Calculated properties

Li$_5$InO$_4$ (C2/m) / GGA-PBEsol / average ε$_∞$ 3.551 / polarization-averaged long-wavelength refractive index 1.885
GaAl$_3$As$_4$ (P3m1) / GGA-PBEsol (remark: doubtful) / average ε$_∞$ 10.36 / polarization-averaged long-wavelength refractive index 3.218; vs experiment: Al0.75Ga0.25As (alloy, F-43m): refractive index = 3.027 (film, at 1550 nm, m-line grating coupling)